Formula & Case & Method & Remark & Result \\
\hline
AlHCl adsorbate on W(110) & - & RPBE//rev-vdW-DF2 & the same calculation in rev-vdW-DF2 missed its lab check & ΔEf vs. Al(s) and HCl(g) -2.65 eV \\
atomic oxygen adsorbed on molybdenum (110) with CO preadsorbed at 12.5 per nm² & 1.12 nm² surface supercell & r²SCAN+rVV10//rev-vdW-DF2 & the same calculation in rev-vdW-DF2 missed its lab check on clean surfaces & E_form using H2O gas and H2 gas as references -1.28 eV; shift in adsorption energy vs. the clean surface (positive if weaker) 0.63 eV \\
CHCHCHC/TiSi(210) adsorption system (Si-terminated surface, crystal axes chosen so that b < c < a) & - & RPBE//rev-vdW-DF2 & the same calculation in rev-vdW-DF2 missed its lab check & E_form using CH4 gas and H2 gas as references 5.46 eV \\
Ir(CH2CHCH2)(CH2CCH2)(ads) on IrSi(011) (b < a < c setting) with outermost Si layer & - & optB88-vdW//rev-vdW-DF2 & the same calculation in rev-vdW-DF2 missed its lab check & ΔEf (vs. Ir(s), CH4(g), H2(g)) 5.00 eV \\
SiH3SiH on tetragonal WSi2(112) with Si termination & - & RPBE//rev-vdW-DF2 & the same calculation in rev-vdW-DF2 missed its lab check & E_form using SiH4 gas and H2 gas as references -0.22 eV \\
CH3NCH adsorbed on the Al/Ni-terminated NiAl(110) surface & - & r²SCAN+rVV10//rev-vdW-DF2 & the same calculation in rev-vdW-DF2 missed its lab check & ΔEf (vs. CH4(g), NH3(g), H2(g)) 2.28 eV \\
Ti(CH3C(CH2)CH3)Cl3 adsorbed on Al-terminated γ-TiAl(110) & - & RPBE//rev-vdW-DF2 & the same calculation in rev-vdW-DF2 missed its lab check; some starts fell apart, so it may be short-lived & reaction energy to form it from solid titanium and gaseous CH4, HCl and H2 -0.33 eV \\
F on O's site in amorphous In-Ga-Zn oxide (In:Ga:Zn = 2:1:2) & at an O site originally bonded to Ga at 1.82 Å, Ga at 1.85 Å, Zn at 1.98 Å, Fermi level at the conduction band minimum, against ½F2 and ½O2 & HSE06 (relaxed in HSE06) & a learned potential made the glass; not checked against measurements; one site in one model & formation energy in charge state +1 -0.81 eV \\